formula & space group & functional & valence-band spin-splitting energy [meV] & valence-band spin-splitting strength α$_v$ [eV Å] & conduction band spin-splitting energy [meV] & conduction band spin splitting parameter α$_c$ [eV Å] \\
\hline
Li6Pb2O7 & P-1 & r2SCAN+SOC & 0.00 & 0.00 & 0.00 & 0.00 \\
Pb$_2$Cs$_2$Te$_2$Se & C2/m & r2SCAN+SOC & 0.00 & 0.00 & 0.00 & 0.00 \\